Calculated properties

According to GLLB-SC, a two-dimensional crystal of GaS (C2/m) (1L) has a hole mass (harmonic mean over directions) of 1.045 m_e.

At the DFT-r2SCAN level, CdSnAsSb (Cc) shows a mean distance from Sn to its 4 nearest neighbours of 2.734 Å.

At the r²SCAN+SOC level, Pd substituting for Ta in Ta2GaC MAX phase (P63/mmc) (1 in 16) shows a density of states within about 0.4 eV of the Fermi level of 0.354 states/eV per atom.

At the DFT-HSE06 level, IrCo3 (P-6m2) shows a theoretical band gap of 0.0 eV.

At the DFT-HSE06 level, RuAsSe (1 0 0) (P2_1) (11.2 Å thick film) shows an electron affinity of 4.9 eV.

According to DFT-r2SCAN, Ca4Zn3Sn (10-10) (R-3m) (7.5 Å thick film) has a surface energy of 0.8 J/m2.

At the DFT-PBEsol level, the (001) surface of Au2Ag8In (C2/m) (18.7 Å film) shows a theoretical band gap of 0.0 eV.

At the mBEEF level, a neutral Cu-on-Rh antisite defect in RhCu (P4/nmm) (in the rhodium-rich limit, using a cell of 32 atoms) (remark: doubtful: it includes the strain energy of another functional's geometry) shows a formation energy of 0.1 eV.

At the DFT-r2SCAN level, AlIn2As3 (Cmc21) shows an electron effective mass of 0.06 m_e.

At the TM level, a (001)-oriented slab of CaPtH4 (~10 Å thick, indexed on the ordered crystal's axes) shows a theoretical band gap of 1.6 eV.

According to DFT (LDA), Cr substituting for V in WVS4 (P-3m1) (1 in 6) has a density of states within about 0.4 eV of the Fermi level of 0.390 states/eV per atom, a spin polarisation near the Fermi level of -1.40 %, a net spin moment of the cell of 1.004 μB and a largest spin moment on one atom of 0.284 μB.

At the DFT-HSE06 level, HgAsP (11-20) (R3m) (8.7 Å thick film) shows a theoretical band gap of 0.4 eV.